| compound | system | functional | remark | result |
|---|---|---|---|---|
| a-In-Ga-O (cation ratio In:Ga = 1:5) | O atom (bonded to 3 Ga; to 2 Ga without the defect; 3.30 Å from the defect) at interstitial H (charge -1; as a hydroxyl; nearest metals Ga at 2.3 Å, Ga at 2.5 Å, Ga at 2.6 Å, Ga at 2.7 Å and Ga at 2.9 Å) | LAK on r2SCAN geometries | such values missed their lab check; a learned potential made the glass; metals trap two of the electrons, and in HSE06 such forms are almost never as stable as charge +1; includes a lasting rearrangement of the glass | oxygen-17 quadrupolar coupling C_Q 4.27 MHz |
| a-In-Ga-O (cation ratio In:Ga = 3:1) | O atom (bonded to 2 In and 2 Ga at 1.87 to 2.35 Å), defect-free, quenched sample 6 | LAK on r2SCAN geometries | such values missed their lab check; a learned potential made the glass | oxygen-17 quadrupolar coupling C_Q 3.16 MHz |
| amorphous In-Ga-Zn oxide (In:Ga:Zn = 1:4:1) | O atom (neighbours Ga at 1.83 Å (which has 4 O), Ga at 1.97 Å (5 O), In at 2.16 Å (5 O); 3.82 Å from the defect) at an O vacancy (charge 0; the missing O was bonded to 1 Ga and 2 Zn; nearest metals Zn at 1.5 Å, Ga at 1.7 Å, Zn at 1.9 Å, Ga at 3.2 Å and In at 3.6 Å) | HSE06 on r2SCAN geometries | such values missed their lab check; a learned potential made the glass; includes a lasting rearrangement of the glass | oxygen-17 quadrupolar coupling C_Q 4.47 MHz; quadrupolar asymmetry 0.39 |
| amorphous In-Ga-Zn oxide (In:Ga:Zn = 3:2:1) | O atom (bonded to 1 In, 1 Ga and 1 Zn at 1.85 to 2.08 Å), defect-free, quenched sample 7 | LAK on r2SCAN geometries | such values missed their lab check; a learned potential made the glass | oxygen-17 quadrupolar coupling C_Q 5.43 MHz |
| amorphous multicomponent oxide with In, Ga and Zn cations in a mole ratio of 4:1:1 | O atom (bonded to 3 In and 1 Ga; 2.65 Å from the defect) at interstitial H (charge -1; as H on metal; nearest metals Ga at 1.6 Å, In at 2.0 Å, In at 3.1 Å, In at 3.3 Å and In at 3.4 Å) | HSE06 on r2SCAN geometries | such values missed their lab check; a learned potential made the glass; usually not the lowest form at this charge; includes a lasting rearrangement of the glass | oxygen-17 quadrupolar coupling C_Q -2.49 MHz |
| a-In-Ga-O (cation ratio In:Ga = 2:1) | O atom (bonded to 3 In and 1 Ga; 3.98 Å from the defect) at interstitial H (charge -1; as a hydroxyl; nearest metals Ga at 2.4 Å, In at 2.6 Å, Ga at 2.8 Å, In at 3.0 Å and In at 3.1 Å) | HSE06 on r2SCAN geometries | such values missed their lab check; a learned potential made the glass; metals trap two of the electrons, and in HSE06 such forms are almost never as stable as charge +1 | oxygen-17 quadrupolar coupling C_Q 2.61 MHz |
| a-Ga-Zn-O (cation ratio Ga:Zn = 1:5) | O atom (bonded to 2 Ga and 1 Zn; 2.82 Å from the defect) at an O vacancy holding one H (charge +1; as H on metal; the missing O was bonded to 1 Ga and 3 Zn; nearest metals Ga at 1.8 Å, Zn at 2.1 Å, Zn at 2.6 Å, Zn at 2.8 Å and Ga at 3.2 Å) | LAK on r2SCAN geometries | such values missed their lab check; a learned potential made the glass | oxygen-17 quadrupolar coupling C_Q 4.63 MHz |
| amorphous In-Zn oxide (In:Zn = 5:1) | O atom (bonded to 4 In; 3.10 Å from the defect) at interstitial H (charge +1; as a hydroxyl; nearest metals In at 2.7 Å, Zn at 2.7 Å, In at 2.8 Å, In at 2.9 Å and In at 3.2 Å) | LAK on r2SCAN geometries | such values missed their lab check; a learned potential made the glass; includes a lasting rearrangement of the glass | oxygen-17 quadrupolar coupling C_Q -1.31 MHz |
| amorphous multicomponent oxide with In, Ga and Zn cations in a mole ratio of 2:1:3 | O atom (bonded to 1 In and 3 Zn at 1.94 to 2.27 Å), defect-free, quenched sample 3 | LAK on r2SCAN geometries | such values missed their lab check; a learned potential made the glass | oxygen-17 quadrupolar coupling C_Q 0.94 MHz |
| amorphous multicomponent oxide with In, Ga and Zn cations in a mole ratio of 2:3:1 | O atom (bonded to 2 Ga and 1 Zn; 2.74 Å from the defect) at interstitial H (charge -1; as H on metal; nearest metals Ga at 1.6 Å, Ga at 2.3 Å, Ga at 2.5 Å, Ga at 2.7 Å and Ga at 3.0 Å) | DFT-r2SCAN | such values missed their lab check; a learned potential made the glass; usually not the lowest form at this charge | oxygen-17 quadrupolar coupling C_Q 4.97 MHz; quadrupolar asymmetry 0.26 |
| amorphous Ga-Zn oxide (Ga:Zn = 1:1) | O atom (bonded to 1 Ga and 2 Zn; 3.21 Å from the defect) at interstitial H (charge -1; as H on metal; nearest metals Ga at 1.6 Å, Zn at 1.7 Å, Zn at 2.7 Å, Ga at 2.7 Å and Ga at 3.2 Å) | LAK on r2SCAN geometries | such values missed their lab check; a learned potential made the glass; usually not the lowest form at this charge; includes a lasting rearrangement of the glass | oxygen-17 quadrupolar coupling C_Q 5.13 MHz |
| amorphous multicomponent oxide with In, Ga and Zn cations in a mole ratio of 1:2:1 | O atom (bonded to 3 Ga and 1 Zn at 1.86 to 2.24 Å), defect-free, quenched sample 7 | r2SCAN with semicore states | such values missed their lab check; a learned potential made the glass | oxygen-17 quadrupolar coupling C_Q 3.42 MHz |